- Ca2AlO4 in #139: DFT-r2SCAN energy of formation -2.96 eV/atom
- ScSnSbO6 in #65: DFT-HSE06 computed band gap 3.15 eV
- Ba2Hg(BO3)2 in #12: r2SCAN0 net moment 0.00 μB/atom
- GeO2 in #205: DFT-r2SCAN density 6.72 g/cm³, energy above competing phases 238 meV/atom, cohesive energy 4.77 eV/atom; vs measured: GeO2 (phase not stated): density = 4.228 g/cm³ (given as specific gravity); GeO2 (tetragonal, P42/mnm): cohesive energy = 4.9919 eV per atom (0 K)